Calculated properties

## H_i near the Si3N4/GaN interface, both polar faces of GaN, 2.5 Å into the GaN from interface 2, the N face, (000-1), of GaN against Si3N4, bonded to 1 N at charge +1, bonded to 2 Ga at charge -1
TASK results
remark: one site in one model; a metastable level in HSE06; the H stays a proton, with its electrons on the stack's own atoms; the same calculation in HSE06 missed its lab check
thermodynamic charge-state transition energy (0/-1) from the valence band top of GaN: 2.12 eV

## N dangling bond backed by three Ga, with the N replaced by Se, near the SiO2/polar GaN interfaces, 1.0 Å into the GaN from interface 2, the N face, (000-1), of GaN against SiO2
r²SCAN results
remark: one site in one model; one charge is only metastable; includes a wider rearrangement of the stack; its depth differs with its charge; the same calculation in HSE06 missed its lab check
thermodynamic charge-state transition energy (+2/+1) from the valence band top of GaN: -0.11 eV
thermodynamic charge-state transition energy (+2/0) from the valence band top of GaN: -0.14 eV